compound & symmetry & theory & hyperbolic spectral bandwidth Δ(ħω) [eV] & ⟨ε2^inter⟩ (800–2500 nm) \\
\hline
YRhSi3 & I4mm & r²SCAN & 0.00 & 32 \\
Ti4AuZnN2 & P-6m2 & r²SCAN & 0.00 & 44 \\
AgAu7Ga3 & C2/m & r²SCAN & 0.00 & 54 \\
Mg3Rh2Au & P4/mmm & r²SCAN & 0.00 & 40 \\
LuCu2 & Imma & r²SCAN & 0.00 & 48 \\
NiAl6 & Cmcm & r²SCAN & 0.00 & 102 \\
LaNiZnGa2 & Imm2 & r²SCAN & 0.00 & 36 \\
Mg2NiPdAs2 & Ibam & r²SCAN & 0.00 & 23 \\
SrLaIn2 & Pmmm & r²SCAN & 0.00 & 35 \\
Sr2Ir2Al & Immm & r²SCAN & 0.00 & 18 \\
Sc4PtCu3 & P4/mmm & r²SCAN & 0.00 & 20 \\
Y4Pt3Ga16 & P4/mmm & r²SCAN & 0.00 & 35 \\
Pd3Ag2Sb2 & R-3m & r²SCAN & 0.00 & 27 \\
La4CoAu2 & C2/m & r²SCAN & 0.00 & 42 \\
Ca3Cu2Zn9 & Immm & r²SCAN & 0.00 & 50 \\
Ca2Au3Ga4Al & P-4m2 & r²SCAN & 0.00 & 30 \\
Mg5In2Sn & I4/mmm & r²SCAN & 0.00 & 45 \\
Ag2Sn2Bi & P4/mbm & r²SCAN & 0.00 & 85 \\
SmAsSe & P4/nmm & r²SCAN & 1.85 & 10 \\
ordered Sr0.5Ca0.5PdIn2 & Amm2 & r²SCAN & 0.00 & 29 \\
Sr2PdCu4Ge3 & P-4m2 & r²SCAN & 0.00 & 29 \\
Sr3Rh4Sb4 & Immm & r²SCAN & 0.00 & 28 \\
Ni8ZnSi2 & Immm & r²SCAN & 0.00 & 54 \\
La3Au4Al7 & C2/m & r²SCAN & 0.00 & 46 \\
LaCu4Ga8 & I4/mmm & r²SCAN & 0.00 & 64 \\
CaLa2Cu9 & R-3m & r²SCAN & 0.00 & 61 \\
Ca5Pd4Au & P4/mmm & r²SCAN & 0.00 & 40 \\
La2Pd5Zn5 & Pmmm & r²SCAN & 0.00 & 34 \\
ordered YMg0.8Zn0.2 & P4/mmm & r²SCAN & 0.00 & 23 \\
BaCu8Zn4 & I4/mmm & r²SCAN & 0.00 & 41 \\
Sc2Pd & Pnma & r²SCAN & 0.00 & 31 \\
IrPd4Al5 & P4/mmm & r²SCAN & 0.00 & 21 \\